{"formula": "Ti₃Ni₁₂Sb", "sg": "Im3̄m, No. 229", "xc": "r²SCAN", "density [g/cm³]": 8.61, "energy above competing phases [meV/atom]": 26, "cohesive energy [eV/atom]": 4.88, "states at Fermi level [per eV per atom]": 0.45}
{"formula": "Y₂Pt₅Ga₄", "sg": "P3̄m1, No. 164", "xc": "MS2", "formation energy [eV per atom]": -0.9}
{"formula": "NiNb₃F₁₈", "sg": "P1̄, No. 2", "xc": "r²SCAN+rVV10", "bulk modulus [GPa]": 23}
{"formula": "Ba₂Sc₆Te₉", "sg": "P6̄2m, No. 189", "xc": "r²SCAN", "formation energy [eV per atom]": -1.5}
{"formula": "TlDy₂InSe₄", "sg": "R3̄m, No. 166", "case": "hydrogen at an interstitial site", "xc": "a hydrogen-like model (on r²SCAN+rVV10's band mass)", "remark": "a hydrogen-like estimate; 4f levels left out", "defect's acceptor level, above the valence-band top [eV]": 0.01, "defect's deepest level, from the nearer band edge [eV]": 0.01}
{"formula": "ZnGa2SnP4", "sg": "I-4", "xc": "r²SCAN", "magnetic moment [μB per atom]": 0.0}
{"formula": "Ca₈PoS₇", "sg": "R3̄m, No. 166", "xc": "r²SCAN", "formation energy [eV per atom]": -2.3}
{"formula": "double perovskite NaLa₂OsO₆", "xc": "r²SCAN", "formation energy [eV per atom]": -2.7}